Calculated properties

* Heusler Ni2TiGa(1 1 0) slab [Fm-3m]: r2SCAN ΔE_ads(CO) at the r²SCAN level -2.442 eV
* CaAu2P4 [Fddd]: r2SCAN atomic volume 22 Å³/atom
* Ti5Ga3Al [P6_3/mcm]: r2SCAN (remark: the magnetic order is undecided) total magnetic moment per atom 0.0 μ_B/atom
* LuIr7 [Fm-3m]: r2SCAN rms electron velocity at the Fermi level 6.51 10⁵ m/s, a-axis plasma frequency 7.31 eV, b-axis plasma energy ħω_p 7.31 eV, unscreened plasma frequency along c 7.31 eV
* ordered Mg0.25Cd0.75O [P-43m]: r2SCAN atomic volume 15 Å³/atom
* Cu2CdSnTe4 [I-42m]: r2SCAN+rVV10 (remark: without spin-orbit coupling) calculated bandgap 0.2 eV
* GeMoO4 [I4_1md]: r2SCAN+U bulk elastic modulus 247 GPa
* CdZnSeS [R3m]: HSE06+D3 formation energy -0.7 eV per atom
* LiSbSe2 [I4_1/amd]: r2SCAN+rVV10 theoretical density 5.24 g/cm³, energy above the lowest-energy combination of other phases 2 meV/atom, cohesive energy E_c 3.17 eV per atom, total DOS at the Fermi energy 0.03 per eV per atom
* Ca2HgSe3 [Cc]: DD-r2SCANH with spin-orbit coupling calculated bandgap 3.1 eV
* YPt2Al2 [I4/mmm]: r2SCAN formation energy -1.2 eV per atom
* LiLa4RhO8 [Cmmm]: r2SCAN atomic volume 15 Å³/atom
* Bi3SbTe6 [R-3m], Mn in an interstitial position: the study of a defect (r2SCAN+rVV10, against HSE06's band edges) formation energy of the interstitial with the Fermi level at midgap, referenced to the pure element -0.25 eV
* TiW2O8 [C2/m]: HSE06 calculated bandgap 3.8 eV
* ZrPtSi(2 1 0) slab [Pnma]: RPBE RPBE ΔE_ads(*O) -1.61 eV
* Al2Hf5N3 [R-3m]: r2SCAN+rVV10 atomic volume 15 Å³/atom
* LiNiPO4 [Cmcm], neutral O vacancy: r2SCAN+U change in total cell magnetization due to one vacancy 0.00 μ_B
* Sr6SnO8 [Fm-3m]: r2SCAN (on a learned potential's structures, which DFT didn't relax again where its forces were small, with any size correction from that potential's own relaxations) activation energy for oxygen migration by the vacancy mechanism along the most favourable path 1.42 eV
* GdIBr2 [C2/m]: r2SCAN+rVV10 exfoliation energy (E_exf) 10.2 meV/Å²
* NiW23N48 [P1]: r2SCANh atomic volume 21 Å³/atom
* Zr2MnFe3 [P63/mmc], neutral Fe vacancy: r2SCAN change in total cell magnetization due to one vacancy -0.91 μ_B
* Ge3Sb4O12 [I-43d]: r2SCAN theoretical density 5.07 g/cm³, energy above the lowest-energy combination of other phases 8 meV/atom, cohesive energy E_c 4.54 eV per atom
* Ti7TaN8 [Fm-3m]: PBEsol bulk elastic modulus 308 GPa
* Pt2SeS [P-4m2]: r2SCAN r2SCAN-calculated ε_inf 13.52